* Y2Hf3ScRh6 (I4mm): PET-OMat-S (machine-learned potential) average volume per atom 18.3 Å^3/atom
* VW8 (I4/mmm): PBEsol+DMFT maximum long-time d-shell magnetic moment in the paramagnetic phase 0.080 μ_B, maximum equal-time d-shell moment 1.776 μ_B, quasiparticle mass enhancement factor m*/m_b 1.035
* AlCl3 (P21/c), at 8 GPa: rev-vdW-DF2 lattice constant a 5.743 angstrom, cell length b 9.119 angstrom, lattice parameter c 5.725 angstrom, density ρ 2.954 g/cm^3, average distance from each atom to its closest neighbor 2.181 angstrom, Al-site bond length averaged over the 4 nearest neighbours 2.225 angstrom; vs observed: AlCl3 (hexagonal) at ambient pressure: density = 2.44 g/cm³ (298 K)
* Zr6WPd (I4/mmm): DFT (r2SCAN) average volume per atom 20.8 Å^3/atom